Calculations on the reaction O-H* + Ru(tmm)(CO)3 → O-Ru(CO)3(tmm·H)* (Ru(tmm)(CO)3 = tricarbonyl(trimethylenemethane)ruthenium) at a full inhibitor layer of tris(dimethylamino)(methyl)silane (bound by SiMe(NMe2)3 + H* → SiC5H15N2* + C2H7N; 0.7 per nm²) on methyl-functionalized amorphous SiO2 (model of SiOCH) with 2.8 Si-CH3/nm² and 1.4 OH/nm² (1.45 nm² cell) with ωB97M-V//r2SCAN+rVV10 (remark: not checked against measurements; one patch of a glass that a learned potential made; the slab may have a lower form) yield a ΔE_TS (vs. separated reactants) of 1.33 eV, an activation barrier from the adsorbed state of 1.92 eV, an E_TS(inhibited) − E_TS(uninhibited), each at its best site of 0.70 eV and a reaction energy to the adsorbed products, relative to the separated reactants of 0.15 eV.
Calculations on interstitial F in amorphous InGaZnO4 (cooled at 3 K/ps) (at a site where it rests at charge -1 as a fluoride ion, with F bonded to Zn at 1.97 Å, Zn at 2.06 Å, Fermi level at the conduction band minimum, against ½F2) with HSE (remark: a learned potential made the glass; not checked against measurements; one site in one model) yield an E_form, charge state -1 of -3.11 eV.
With r²SCAN, we obtain for the Σ75 (7-51)[11-2] symmetric tilt grain boundary in rock-salt MgO a smallest Mg-Mg interatomic spacing of 2.57 Å, a shortest Mg–O separation of 1.88 Å and a smallest O-O interatomic spacing of 2.78 Å.
Calculations on the gas-phase dissociative ionization e⁻ + Si(NEtMe)(OMe)2 → Si(OMe)2 + NEtMe⁺ (rearranged) + 2 e⁻ with B2GP-PLYP-D3(BJ)//ωB97X-D3(BJ) (remark: not checked against measurements) yield a reaction threshold energy from thermochemistry at 0 K of 7.11 eV.